DFT results

cleavage of fluorine from surface-bound SiCl2F, with SiCl2 and F both staying adsorbed, on C54-TiSi2(111) terminated by silicon was studied in rev-vdW-DF2, where its breaking F-Si bond distance at the TS equals 2.16 Å, its TS imaginary mode frequency with a frozen slab (absolute value) equals 131 cm⁻¹, its net Bader charge on the adsorbate in the activated complex equals -0.89 e and its zero-point vibrational energy correction to the forward reaction barrier equals -0.03 eV.